{"compound": "Zr3Bi2Sb", "space_group": "Cmcm, #63", "method": "r²SCAN+rVV10", "lightness (L*)": 76, "a*": 0.00, "CIELAB b*": 3, "CIELAB chroma C*": 3}
{"compound": "IrPtGe2", "space_group": "Pmc21, #26", "method": "r²SCAN", "lightness (L*)": 75, "a*": -1, "CIELAB b*": 0.00, "CIELAB chroma C*": 1}
{"compound": "V4AlC2", "space_group": "Cmcm", "method": "r²SCAN", "lightness (L*)": 77, "a*": -1, "CIELAB b*": 1, "CIELAB chroma C*": 1}
{"compound": "BaLaZn10", "space_group": "Pmmm, #47", "method": "r²SCAN", "lightness (L*)": 85, "a*": -3, "CIELAB b*": 1, "CIELAB chroma C*": 3}
{"compound": "YSc2PtGa3Ge2", "space_group": "Amm2, #38", "method": "r²SCAN", "lightness (L*)": 77, "a*": -1, "CIELAB b*": -2, "CIELAB chroma C*": 2}
{"compound": "Ca2Ag2Ge", "space_group": "C2/c, #15", "method": "r²SCAN", "lightness (L*)": 81, "a*": 1, "CIELAB b*": 2, "CIELAB chroma C*": 2}
{"compound": "CaAg3Sn3", "space_group": "R-3, #148", "method": "r²SCAN", "lightness (L*)": 84, "a*": 1, "CIELAB b*": 0.00, "CIELAB chroma C*": 1}
{"compound": "CoNi3", "space_group": "P63/mmc, #194", "method": "r²SCAN", "lightness (L*)": 88, "a*": -2, "CIELAB b*": 3, "CIELAB chroma C*": 3}
{"compound": "Sc3ZnAl3Ge2", "space_group": "P-62m, #189", "method": "r²SCAN", "lightness (L*)": 80, "a*": -2, "CIELAB b*": 5, "CIELAB chroma C*": 5}
{"compound": "Ta3AsS3", "space_group": "P63/m, #176", "method": "r²SCAN", "lightness (L*)": 70, "a*": -2, "CIELAB b*": 1, "CIELAB chroma C*": 2}
{"compound": "Ca2NiGe2", "space_group": "C2/m", "method": "r²SCAN", "lightness (L*)": 74, "a*": -5, "CIELAB b*": 3, "CIELAB chroma C*": 6}
{"compound": "SrAuSb", "space_group": "P63/mmc, #194", "method": "r²SCAN+rVV10", "lightness (L*)": 77, "a*": 0.00, "CIELAB b*": 2, "CIELAB chroma C*": 2}